First-principles data

With hybrid DFT (HSE06), we obtain for zirconium replacing silicon complexed with a missing oxygen atom (ZrSi–VO) in low quartz (SiO2) (charge -1, spin 1/2, about C1 symmetry, nucleus: O with 2 Si at 1.61 to 1.62 Å, 3.55 Å from the atom with the most spin) a ¹⁷O A_iso of -10.7 MHz, a uniaxial hyperfine constant b of the oxygen-17 nucleus (A∥ = a + 2b) of -0.78 MHz, a ¹⁷O nuclear quadrupole coupling e²Qq/h of -5.48 MHz, a nuclear quadrupole coupling asymmetry η of 0.24, a local spin population from Voronoi analysis of 0.024 electrons and a spin-up minus spin-down s occupation in the atom's PAW sphere of 0.001 electrons.